Computed values

| compound | symmetry | system | theory | remark | result |
|---|---|---|---|---|---|
| CdI2 (cadmium diiodide) | I-42d, tetragonal | (116) slab | r²SCAN+rVV10 | - | surface energy 0.30 J m-2 |
| Rb4Mn3F10 | I4/mmm, tetragonal | - | r²SCAN+U | - | elongation of the equilibrium crystal habit 1; equilibrium crystal shape (ECS) flatness 2.22; surface area fraction of the dominant form on the equilibrium crystal shape 55 %; mean surface energy of the equilibrium morphology 0.31 J m-2; energy of formation of a 5 nm nanocrystal -2.979 eV per atom; sphericity of the Wulff shape 0.77 |
| ZrMoN | P4/nmm | (001) surface | DFT-r2SCAN | on (001), O next to Zr, H to N | E_ads(dissociated H2O, adjacent fragments, r2SCAN) -0.75 eV |
| LaNb7O12 | P2_1/c, monoclinic | - | DFT-r2SCAN | - | formation energy per atom -2.80 eV per atom |
| YInSe2 | R-3m, rhombohedral | - | r²SCAN+rVV10 | - | volume 28.0 Å^3/atom |
| CaMg8Ni4(110) surface | I4/mmm, tetragonal | spin-restricted | DFT-r2SCAN | - | surface energy 0.95 J m-2 |
| CaTi2SnO6 | Pmc21 | - | DFT-r2SCAN | - | r2SCAN-calculated ε_inf 6.00 |
| Hg3(BO3)2 (mercury(II) orthoborate) | R-3c, rhombohedral | (11-20) slab, atoms: as cut | r²SCAN+rVV10 | - | semi-local DFT ionization potential (IP) 5.82 eV; electron affinity E_ea calculated with a semilocal XC functional 2.88 eV |
| Ba3Ta4O12 | Im-3m, cubic | - | r²SCAN+rVV10 | - | compression modulus 209 GPa |
| NaAg7(P2O7)4 | C2, monoclinic | - | DFT-HSE06 | - | calculated band gap E_g 1.04 eV |
| SrZrSiO5 | C2/c | - | r²SCAN+rVV10 | - | formation energy per atom -3.48 eV per atom |
| Fe14CoAl | Cmmm, orthorhombic | - | DFT-r2SCAN | 40% if the elements aren't told apart | surface area fraction of the dominant form on the equilibrium crystal shape 26 % |